First-principles data

[LDA] Ca1 La1 Se1 Te1 (R3m, No. 160): cell volume per atom = 28.0 Å³ per atom
[HSE12s] RhAl2 (Cmcm): cell volume per atom = 13.9 Å³ per atom